Calculated properties

When Nb_Ru at the (101̄1) CTB in Ru [P6₃/mmc] is calculated with DFT (r2SCAN), the q_Bader(Nb), tighter site in the fault plane is 1.28 e, the distance from Nb to its nearest atom, on the tighter site in the fault plane is 2.546 Å, the Bader charge of Nb far from the fault is 1.32 e, the nearest-neighbor distance of Nb far from the fault is 2.676 Å and the relaxation volume at a bulk-like site far from the fault plane is 4.1 Å^3.
We ran r²SCAN+rVV10 on single Nb atom on free-standing monolayer 1H-MoS₂ with a V_MoS3 vacancy complex (one Mo and three neighbouring S, cut from the upper face) (landing site when arriving from above) and found that its q_Bader(Nb) is 1.33 e, its local magnetic moment on the Nb atom from Hirshfeld partitioning is 0.18 Bohr magnetons, its total magnetisation is 1 Bohr magnetons, its shortest niobium–sulfur distance is 2.41 Å and its shortest niobium–molybdenum distance is 2.69 Å.
We ran DFT (r2SCAN) on niobium substituting for scandium in Al₃Sc [Pm3̄m] and found that its Nb Bader charge is -0.15 e, its atomic magnetic moment of niobium is 0.0 Bohr magnetons, its defect relaxation volume is -7.0 Å^3 and its closest Nb-Al contact is 2.87 Å.
We ran r²SCAN+rVV10 on one Nb atom on free-standing graphene with a four-atom hole (one C and its three neighbours) whose 6 rim atoms each carry one H (where it lands) and found that its q_Bader(Nb) is 1.16 e, its local magnetic moment on the Nb atom from Hirshfeld partitioning is 2.03 Bohr magnetons, its total magnetisation is 3 Bohr magnetons and its shortest niobium–carbon distance is 2.15 Å.
We ran r²SCAN on r²SCAN+rVV10 geometries on a surface Nb atom (bonded to 10 Nb; level with the surface's top heavy atom; one of 16 alike) of pristine Nb(110) and found that its Nb Bader charge (ground state) is -0.10 e and its atoms-in-molecules (AIM) charge on Nb with the core vacancy present and its charge counted is -0.64 e.
When one Nb adatom on free-standing monolayer h-BN with a four-atom hole (one N and its three neighbours) whose 6 rim atoms are replaced by O (adsorbed state, relaxed) is calculated with r²SCAN+rVV10, the q_Bader(Nb) is 0.18 e, the local magnetic moment on the Nb atom from Hirshfeld partitioning is 4.43 Bohr magnetons, the total magnetisation is 5 Bohr magnetons and the shortest niobium–oxygen distance is 2.29 Å.
We ran DFT (r2SCAN) on an extra Nb atom in amorphous Ta2N (relaxed from the largest voids, mean over sites) (remark: a learned potential made the glass) and found that its net Bader charge on Nb in the relaxed resting position is 0.85 e, its VB(Nb), relaxed site is 15.0 Å^3, its μ(Nb) at the equilibrium site is 0.0 Bohr magnetons and its dNN of Nb at its relaxed site is 2.17 Å.
When Nb migration by the vacancy mechanism in Mo [Im-3m] (on Mo's site, paired with a vacancy of Mo) is calculated with DFT (r2SCAN), the Q_Bader(Nb), lowest-energy state is 0.70 e, the magnetic moment of Nb in the lowest-energy state is 0.0 Bohr magnetons, the defect relaxation volume in the ground state is -4.0 Å^3 and the shortest Nb-Mo distance in the lowest-energy state is 2.75 Å.
We ran r²SCAN on r²SCAN+rVV10 geometries on a Nb atom (bonded to 5 O) of gaseous pentaethoxoniobium (Nb(OEt)5) (single molecule in vacuum) and found that its Nb Bader charge (ground state) is 2.76 e and its atoms-in-molecules (AIM) charge on Nb with the core vacancy present and its charge counted is 2.58 e.
We ran DFT (r2SCAN) on an additional niobium atom in the amorphous W₂N matrix (inserted into the largest voids, then relaxed, average over sites) (remark: a learned potential made the glass) and found that its net Bader charge on Nb in the relaxed resting position is 1.64 e, its VB(Nb), relaxed site is 12.0 Å^3, its μ(Nb) at the equilibrium site is 0.0 Bohr magnetons and its dNN of Nb at its relaxed site is 2.07 Å.
When lone Nb atom on a substrate-free pristine 1T-HfS₂ single layer (adsorbed state, relaxed) is calculated with r²SCAN+rVV10, the q_Bader(Nb) is 1.09 e, the local magnetic moment on the Nb atom from Hirshfeld partitioning is 0.58 Bohr magnetons, the total magnetisation is 1 Bohr magnetons, the shortest niobium–sulfur distance is 2.35 Å and the shortest niobium–hafnium distance is 3.01 Å.
We ran r²SCAN+rVV10 on Nb adatom on a free-standing 1T-PtS₂ monolayer containing a single top-layer S vacancy (adsorption geometry, approach from the underside) and found that its q_Bader(Nb) is 1.33 e, its local magnetic moment on the Nb atom from Hirshfeld partitioning is 2.06 Bohr magnetons, its total magnetisation is 3 Bohr magnetons, its shortest niobium–sulfur distance is 2.35 Å and its shortest niobium–platinum distance is 2.71 Å.